| compound | symmetry | system | method | remark | result |
|---|---|---|---|---|---|
| Mg1 O5 Te2 | Pbcn, #60 | Sb on the Te site | r²SCAN with HSE06 band edges | further charges may be stable | transition level above valence band (0/-1) 0.82 eV; transition level below conduction band (0/-1) 2.54 eV |
| calcium hydroxychloride | P63mc, #186 | Cl on the O site | r²SCAN with HSE06 band edges | - | transition level above valence band (+1/-1) 4.16 eV; transition level below conduction band (+1/-1) 2.73 eV |
| half-Heusler DyNiBi | - | Te on the Bi site | r²SCAN with HSE06 band edges | 4f levels left out | transition level above valence band (+1/0) 0.29 eV; transition level below conduction band (+1/0) 0.02 eV |
| BN | F-43m | Be on B's site next to C on N's site | DFT (r2SCAN) | - | transition level above valence band (0/-1) 0.92 eV; transition level above valence band (-1/-2) 2.73 eV |
| cristobalite-type boron arsenate | I-4, #82 | H interstitial | DD-RSH-CAM | - | transition level above valence band (+1/-1) 6.26 eV; transition level below conduction band (+1/-1) 3.28 eV |
| SrCa2O3 | P-3m1 | Cl on O's site, site 1b at 0 0 0.5 | hybrid DFT (HSE06) | - | transition level above valence band (+1/0) 4.97 eV; transition level below conduction band (+1/0) 0.03 eV |
| ordered CaHf0.5Zr0.5O3 | P21/c, #14 | Li on the Ca site | DD-RSH-CAM | - | transition level above valence band (0/-1) 1.84 eV; transition level below conduction band (0/-1) 5.41 eV |
| AgTaO3 | R-3c | Cl on O's site | r²SCAN with HSE06 band edges | further charges may be stable | transition level above valence band (+1/0) 3.37 eV; transition level below conduction band (+1/0) 0.00 eV |
| P2 S6 Sr2 | P21/c, #14 | S vacancy, site multiplicity 4, Wyckoff letter e, coordinates 0.36 0.5 0.26 | DD-RSH-CAM | - | transition level above valence band (+2/+1) 0.73 eV; transition level below conduction band (+2/+1) 4.36 eV; transition level above valence band (+1/0) 1.17 eV; transition level below conduction band (+1/0) 3.92 eV |
| rock-salt ScN | Fm-3m | interstitial Sc | r²SCAN with HSE06 band edges | further charges may be stable | transition level above valence band (+3/+2) 0.91 eV; transition level below conduction band (+3/+2) 0.01 eV; transition level above valence band (+2/+1) 0.91 eV; transition level below conduction band (+2/+1) 0.01 eV; transition level above valence band (+1/0) 0.92 eV; transition level below conduction band (+1/0) 0.00 eV |
| F2 Ge2 Ho3 Li1 O8 | C2/c, #15 | F vacancy | r²SCAN with HSE06 band edges | further charges may be stable; 4f levels left out | transition level above valence band (+1/0) 4.90 eV; transition level below conduction band (+1/0) 1.28 eV; transition level above valence band (0/-1) 5.79 eV; transition level below conduction band (0/-1) 0.39 eV |
| Al2 B2 Ba1 O7 | R32, #155 | Be on the B site | hybrid DFT (HSE06) | further charges may be stable | transition level above valence band (0/-1) 1.12 eV; transition level below conduction band (0/-1) 5.27 eV |